Computed values

Q: What does r2SCAN give for Cl(i) migration in rutile titanium dioxide (P4_2/mnm, #136) (singly positive)?
A: The E_mig along [0 0 1] is 1.00 eV, the upper bound to the energy barrier for 2D migration in the (1 -1 0) plane is 1.10 eV and the upper bound on the 3D migration barrier is 1.12 eV.

Q: What does r²SCAN+rVV10 give for a (001)-oriented surface of CsGdS4Si (P2_12_12_1, #19) (outermost layer Cs, subsurface S)?
A: The specific surface energy is 0.3 J/m2.